Calculated properties

TiIr4Al5 [P4/mmm] by r2SCAN => Ir–Al nearest-neighbor distance 2.58 Å, Ti–Al nearest-neighbor distance 2.83 Å
H3SI [R3m, No. 160] by HSE06 => theoretical band-gap energy 4.75 eV
BaBiRuO6 [P312, No. 149] by r2SCAN => electron DOS mass mde 5.6 m_0, conduction band effective density of states Nc at 300 K 3.3e+20 cm^-3, E(next same-spin CB) − E(lowest CB) 0.26 eV, effective mass of a hole (m*h) 24 m_0, hole DOS effective mass 18 m_0, effective valence band density of states (300 K) 1.9e+21 cm^-3
C4H12O14P2Zn [P-1, No. 2] by r2SCAN+rVV10 => Zn 3d orbital occupancy per atom 10, barycentre of the filled part of the Zn 3d band referenced to the valence band edge Ev -3.08 eV, H 1s orbital occupancy per atom 0.5, barycentre of the filled part of the H 1s band referenced to the valence band edge Ev -6.14 eV, C 2p orbital occupancy per atom 2.2, barycentre of the filled part of the C 2p band referenced to the valence band edge Ev -5.59 eV
Ba2YAg3Bi4 [P-4m2, No. 115] by r2SCAN+rVV10 => compression modulus 46 GPa
Rh4Pb5 [Fmmm, No. 69] by r2SCAN => ωp 2.92 eV, RMS Fermi velocity 4.30 ×10⁵ m/s, bulk resistivity × electron mean free path 27.1 ×10⁻¹⁶ Ω m², lowest free-carrier plasma energy 2.41 eV, maximum Drude plasma frequency 3.74 eV, resistivity × MFP along the best axis 18.6 ×10⁻¹⁶ Ω m²
Cs3Li2UCl9 [P-3m1, No. 164] by r2SCAN+U => barycentre of the filled part of the Cl 3p band referenced to the valence band edge Ev -2.13 eV
CaCu [Pnma] by r2SCAN => formation energy per atom -0.11 eV atom⁻¹
TlFe(AsO4)2 [I-4m2, No. 119] by r2SCAN+U => hole effective mass in the ab plane 1.5 m_0, mh* along c 8.0 m_0
RbTbP4O12 [P2_1/c, No. 14] by r2SCAN => P–O nearest-neighbor distance 1.48 Å, Tb–O nearest-neighbor distance 2.30 Å, Rb–O nearest-neighbor distance 2.90 Å
Cu5Al3 [Cmmm, No. 65] by r2SCAN => volume-normalized absorption cross section of a small nanosphere in water (400–700 nm) 12 μm²/μm³, volume-normalized absorption cross section of a small nanosphere in water (700–1350 nm) 7.0 μm²/μm³
MgCo5MnO12 [P1, No. 1] by r2SCAN+U+rVV10 => convex hull distance ΔE_hull 130 meV/atom, density 5.01 g/cm³